Computed values

H-covered GaN(0001), neutral As atom on N's site, H on three top atoms in four, 1.05 nm² cell by r2SCAN+rVV10 (remark: this method missed its lab check; includes a rearrangement of the surface) → segregation energy from the sixth atomic layer to the fourth atomic layer (negative if favourable) -0.35 eV